Q: What does r2SCAN meta-GGA give for ZrTi2In4 (space group I4/mmm)?
A: The smallest indium–indium separation d_min is 2.87 Å, the smallest titanium–titanium separation d_min is 2.89 Å and the minimum zirconium–indium bond distance d_min is 2.99 Å.

Q: What does r2SCAN meta-GGA give for triclinic Zn3Ga3Al2 intermetallic (space group P-1)?
A: The minimum zinc–gallium bond distance d_min is 2.56 Å and the minimum zinc–aluminum bond distance d_min is 2.72 Å.